Computed values

| formula | space group | theory | result |
|---|---|---|---|
| Ba2AuO2I | R-3m | HSE06 hybrid DFT | calculated smallest direct gap 3.467 eV |
| Fe$_6$CoPt$_2$Ni$_3$ | P4mm | PET-OMat-S (machine-learned potential) | formation energy -0.08 eV/atom |
| RuAu4Cu3 | Pmmm | DFT (PBEsol) | formation energy 0.12 eV/atom |
| TiPtCo$_2$ | P2$_1$/m | PET-OMat-S (machine-learned potential) | volume 13.1 Å³/atom |